Simulation summary

hybrid DFT (HSE06) run on V_O near the interface of m-ZrO₂ (001) over amorphous SiO₂, interface 2, 0.5 Å deep in monoclinic ZrO₂, coordination 1 Si + 2 Zr (remark: one site in one model; shallow levels aren't counted; a nearby site is lower; a lower state of another sort isn't counted) finished: lowest-formation-energy charge state at the VBM of monoclinic ZrO₂ = 2 e, most stable charge state with the Fermi level at the conduction-band minimum of monoclinic ZrO₂ = 0.00 e